First-principles data

formula & symmetry & system & experimental value & functional & remark & result \\
\hline
Ge2SSe & Pmc21 & sheet, 4 layers & - & rev-vdW-DF2 & doubtful & E$_{vac}$ − E$_{CBM}$ 3.7 eV \\
tetragonal Hf2 N4 Nb1 Zr1 & P4/mmm & neutral nitrogen vacancy defect (Vac$_\text{N}$) (next to 2 Hf, 2 Nb and 2 Zr), 32-atom cell, μ$_{i}$ = μ$_{i}$(pure element) & - & DFT (r2SCAN) & doubtful & E$_{f}$ 2.5 eV \\
tetragonal Au2 Pd9 Pt1 & P4/mmm & - & - & mTASK & - & near-Fermi-level density of states (DOS, window half-width ≈ 0.4 eV) 1.367 states/eV per atom \\
orthorhombic Cu2 Mn1 Se4 Si1 & Pmn2$_{1}$ & silicon-site bismuth (Bi$_\text{Si}$), on 1 of 4 sublattice sites & - & DFT (r2SCAN) & - & ΔE$_{sub}$ 1.4 eV \\
tetragonal Ge1 O4 Ti1 (100) surface & I$\bar{4}$m2 & 3.7 Å thin film & - & DFT (PBEsol) & - & computed direct band gap 3.884 eV \\
tetragonal Ga1 In1 Pd2 (110) surface & P4/mmm & 4.3 Å thin film & - & PET-MAD-S 1.6 (machine-learned potential) & - & γ$_{surf}$ 1.0 J/m^2 \\
monoclinic Ba2 Ca1 O6 Ta1 & C2/m & neutral barium interstitial (Ba$_\text{i}$), supercell of 30 atoms & - & hybrid DFT (HSE06) & - & near-Fermi-level density of states (DOS, window half-width ≈ 0.4 eV) 0.415 states/eV per atom \\
YRhZn2Cd2 & Imm2 & - & - & DFT (r2SCAN) & - & mean atomic volume 18 Å^3/atom \\
Rb2CaBr4 & C2/m & Te substituting for Br (next to 2 Ca), 1 in 20 & - & r2SCANh & - & computed largest spacing between adjacent energy levels near the Fermi level 2.708 eV; computed ε(lowest unoccupied) − ε(highest occupied) 1.785 eV; total spin magnetic moment of the cell 1 Bohr magnetons; largest atomic spin magnetic moment 0.581 Bohr magnetons \\
Ga3AlN4 & R3m & neutral Al-on-Ga antisite (site 2 of 3), 32-atom cell, from the pure elements & - & DFT (LDA) & doubtful: it includes the strain energy of another functional's geometry & E$_{f}$ -2.0 eV \\
tetragonal Al2 Ge1 Te1 (110) surface & I$\bar{4}$2d & 19.0 Å thin film & - & DFT (PBEsol) & - & γ$_{surf}$ 0.7 J/m^2 \\
chalcopyrite AgAlS2 & I-42d & Rh substituting for Al, 1 in 8 & - & HISS & - & computed ε(lowest unoccupied) − ε(highest occupied) 0.000 eV; total spin magnetic moment of the cell 2 Bohr magnetons; largest atomic spin magnetic moment 1.516 Bohr magnetons \\
MgHfCuZn & F-43m & neutral Hf-on-Cu antisite, 32-atom cell & - & DFT (PBEsol) & - & near-Fermi-level density of states (DOS, window half-width ≈ 0.4 eV) 0.447 states/eV per atom \\
orthorhombic Au1 Fe2 Pd6 & Fmmm & - & - & hybrid DFT (HSE06) & doubtful: it includes the strain energy of another functional's geometry & heat of formation -0.3 eV/atom \\
monoclinic Mo3 Nb2 W6 (100) surface & C2/m & 14.2 Å thin film & - & hybrid DFT (HSE06) & doubtful: it includes the strain energy of another functional's geometry & γ$_{surf}$ 3.8 J/m^2 \\
HfZrVS6 & R3 & sheet, 1 layer & - & DFT (LDA) & - & near-Fermi-level density of states (DOS, window half-width ≈ 0.2 eV) 0.574 states/eV per atom; spin polarization near E$_{F}$ 98.82 %; largest atomic spin magnetic moment 0.946 Bohr magnetons \\
GST124 (GeSb$_{2}$Te$_{4}$) & - & freestanding sheet & - & DFT (PBEsol) & doubtful & valence band maximum below the vacuum level 5.0 eV \\
BaNbP2O8 & C2/m & S substituting for O (site 2 of 3), 1 in 24 & - & HISS & doubtful: the average over energy may be far from the value at the Fermi level itself, and can even change the other way & near-Fermi-level density of states (DOS, window half-width ≈ 0.4 eV) 0.175 states/eV per atom \\
tetragonal As4 Ca2 Cu3 Mg1 & P$\bar{4}$m2 & copper-site gold (Au$_\text{Cu}$) (4-fold site), on 1 of 12 sublattice sites & - & DFT (r2SCAN) & - & near-Fermi-level density of states (DOS, window half-width ≈ 0.4 eV) 0.131 states/eV per atom \\
monoclinic C4 Mo2 Nb1 Ti1 (010) surface & C2/m & 6.1 Å thin film & - & hybrid DFT (HSE06) & doubtful: it includes the strain energy of another functional's geometry & γ$_{surf}$ 3.1 J/m^2 \\
triclinic Au2 Bi2 Ge1 (100) surface & P$\bar{1}$ & 7.9 Å thin film & - & MACE-MPA-0 (machine-learned potential) & - & γ$_{surf}$ 0.3 J/m^2 \\
trigonal Al3 Pt2 & P$\bar{3}$m1 & neutral platinum-on-aluminum antisite defect (Pt$_\text{Al}$) (11-fold site), supercell of 45 atoms & - & vdW-DF2 & - & near-Fermi-level density of states (DOS, window half-width ≈ 0.4 eV) 0.249 states/eV per atom \\
ScCuGe & P-62m & (10-10) surface, 22.3 Å film & - & DFT (PBEsol) & - & near-Fermi-level density of states (DOS, window half-width ≈ 0.2 eV) 0.261 states/eV per atom \\
K2NiF4-type Ca2SiO4 & I4/mmm & V substituting for Si, 1 in 9 & - & r2SCAN+D3(BJ) & - & total spin magnetic moment of the cell 1 Bohr magnetons; largest atomic spin magnetic moment 0.824 Bohr magnetons \\
Pb6SSe3Te2 & C2/m & neutral Pb interstitial, 36-atom cell & - & DFT (r2SCAN) & - & computed ε(lowest unoccupied) − ε(highest occupied) 0.231 eV \\
tetragonal Nb1 Pd1 Ti1 Zn1 & P4mm & neutral palladium vacancy defect (Vac$_\text{Pd}$), supercell of 32 atoms & - & DFT (r2SCAN) & - & near-Fermi-level density of states (DOS, window half-width ≈ 0.4 eV) 0.784 states/eV per atom \\
monoclinic Nb1 O5 Ta1 & C2 & oxygen-site nitrogen (N$_\text{O}$) (site 2 of 6), N doping level: 10% & - & TASK & - & computed largest spacing between adjacent energy levels near the Fermi level 1.729 eV; computed ε(lowest unoccupied) − ε(highest occupied) 0.670 eV \\
tetragonal potassium manganese chloride (KMnCl$_{3}$) & P4/mbm & - & KMnCl3 (phase not stated): formation enthalpy -223.4 kcal/mol (298 K, solution calorimetry) & r2SCAN+rVV10 & not the ground state; doubtful: it includes the strain energy of another functional's geometry & heat of formation -1.9 eV/atom \\
layered perovskite distrontium ruthenate & - & strontium-site scandium (Sc$_\text{Sr}$), on 1 of 10 sublattice sites & - & DFT (r2SCAN) & - & near-Fermi-level density of states (DOS, window half-width ≈ 0.4 eV) 0.478 states/eV per atom \\
trigonal Co1 Cu2 Ni3 (11$\bar{2}$0) surface & P3m1 & 7.4 Å thin film & - & DFT (PBEsol) & - & near-Fermi-level density of states (DOS, window half-width ≈ 0.2 eV) 1.087 states/eV per atom; spin polarization near E$_{F}$ -64.32 %; largest atomic spin magnetic moment 1.940 Bohr magnetons \\
TiAu2Zn2 & Cmcm & - & - & DFT (PBEsol) & - & mean atomic volume 16 Å^3/atom \\
hexagonal K1 P1 Zn1 (11$\bar{2}$0) surface & P$\bar{6}$m2 & 6.0 Å thin film & - & DFT (r2SCAN) & - & valence band maximum below the vacuum level 3.9 eV \\